{"compound": "α-quartz GeO2", "system": "substitutional Y impurity at the Ge site, charge +1, spin 1, about C1 symmetry", "method": "r2SCAN on HSE06 geometries", "remark": "a lower, rearranged state exists; the ground state is unsure", "net spin on all the Ge atoms [electrons]": -0.02, "net spin on all the O atoms [electrons]": 2.03, "net spin on all the Y atoms [electrons]": -0.01}
{"compound": "hexagonal La2O3", "system": "substitutional Si impurity at the La site next to a substitutional Ge impurity at the La site, charge +1, spin 1/2, about C1 symmetry", "method": "DD-PBE0 on HSE06 geometries", "remark": "this charge is never the stable one", "net spin on all the Ge atoms [electrons]": 0.49, "net spin on all the La atoms [electrons]": 0.03, "net spin on all the O atoms [electrons]": 0.48, "net spin on all the Si atoms [electrons]": 0.00}
{"compound": "zinc blende Si0.5Ge0.5", "system": "substitutional P impurity at the Si site next to a substitutional P impurity at the Ge site, an ordered alloy, charge +1, spin 1/2, about C3v symmetry", "method": "PBEsol on HSE06 geometries", "net spin on all the Ge atoms [electrons]": 0.24, "net spin on all the P atoms [electrons]": 0.49, "net spin on all the Si atoms [electrons]": 0.27}
{"compound": "alpha-quartz SiO2", "system": "substitutional Zr impurity at the Si site next to a substitutional Ge impurity at the Si site, charge -1, spin 1/2, about C1 symmetry", "method": "DD-PBE0 on HSE06 geometries", "remark": "a lower, rearranged state exists", "net spin on all the Ge atoms [electrons]": 0.55, "net spin on all the O atoms [electrons]": 0.43, "net spin on all the Si atoms [electrons]": 0.02, "net spin on all the Zr atoms [electrons]": 0.00}